First-principles data

| Compound | Symmetry | System | Theory | Result |
|---|---|---|---|---|
| Hf2AlN (hafnium aluminum nitride) | R-3m | (11-20) facet, 6.3-Å-thick slab | SOGGA | density of states N(E) averaged over approximately E_F ± 0.2 eV 0.579 states/eV per atom |
| PtAuAg2 | P-6m2 | - | LDA | density of states N(E) averaged over approximately E_F ± 0.2 eV 0.346 states/eV per atom; mean Fermi velocity ⟨v_F⟩ 9.297 10⁵ m/s |
| Pt-Au-Cu compound Pt4AuCu | P4/mmm | (110) facet, 7.8-Å-thick slab | HSE06 | density of states N(E) averaged over approximately E_F ± 0.2 eV 0.588 states/eV per atom |
| TaNb4 | I4/m | (001) surface, 6.5 Å film | HSE06 | density of states N(E) averaged over approximately E_F ± 0.2 eV 1.104 states/eV per atom |